DFT results

With Boltzmann equation in r2SCAN+rVV10, we obtain for ordered In0.25Ga0.75As [P-43m, cubic] (temperature: 1200) a mean fractional phonon linewidth at T = 1200 K from r²SCAN Boltzmann transport calculations of 4.00 %.